DFT results

Hf(OEt)4 adsorbed on Mo(110), with half a layer of O in threefold hollows (2×1), coverage 0.55 per nm², intact by r2SCAN+rVV10 -> shortest interfacial O-Mo bond, adsorbate O to substrate Mo 2.18 Å, shortest interfacial Hf-O bond, adsorbate Hf to substrate O 2.21 Å, maximum adsorption-induced Hf–O bond length change 0.283 Å, maximum adsorption-induced C–O bond length change 0.064 Å